Simulation summary

formula, symmetry, system, method, result
Sr2Au3Ge, R-3m, -1.5% biaxial strain in the (0001) plane, r2SCAN-L, electronic DOS in a window of about ±0.2 eV centered on the Fermi energy 0.435 states/eV per atom; energy relative to the unstrained structure 4.911 meV atom⁻¹; mean in-plane stress σ∥ (positive = tensile) -1.937 GPa
YCu₂GeSi, "I4mm, no. 107", -, HSE06, electronic DOS in a window of about ±0.2 eV centered on the Fermi energy 0.165 states/eV per atom; Voigt–Reuss–Hill shear modulus 65.36 GPa; Hill-averaged Young's modulus 163.6 GPa; elastic stiffness c11 186.8 GPa; elastic stiffness c12 57.82 GPa; elastic stiffness c13 78.33 GPa